{"compound": "pristine W(110)", "system": "reaction MoO2Cl2 → MoOCl2* + O* at a full inhibitor layer of butylphosphonic acid (bound by BuPO3H2 → PC4H10O3* + ½ H2; 5.4 per nm²), in-plane cell area 1.48 nm², pressure of the gas 10 Pa", "method": "transition-state theory on rev-vdW-DF2//r2SCAN+rVV10", "remark": "not checked against measurements; a higher saddle may lie on the way; from a constrained structure, not a true saddle; its electronic state is in doubt; other bonds change too; the adsorbed precursor is ionized, so this holds only at about one per cell; the inhibitors move aside, over an unknown barrier; the top may be a constrained point on the way into the layer; with estimated vibrations", "Arrhenius activation energy of the reaction from the adsorbed state (400 °C) [eV]": 2.16, "log10 of the rate constant of the reaction from the adsorbed state in s⁻¹ (400 °C)": -4.2, "log10 of the forward rate per site in s⁻¹, ignoring the reverse reaction (400 °C)": -10.7}